DFT results

LaSc₃S₄ (Pm-3m), (001) biaxial strain, ε = -0.75% | DFT-HSE06 | electronic DOS in a window of about ±0.2 eV centered on the Fermi energy: 0.459 states/eV per atom | strain-induced change in total energy: 1.827 meV/atom | avg. in-plane stress (+ = tension): -2.010 GPa
PdCuZn2 (P4/mmm) | DFT-HSE06 | minimum optical phonon frequency ω_min at the Γ point (imaginary modes negative): 130.3 1/cm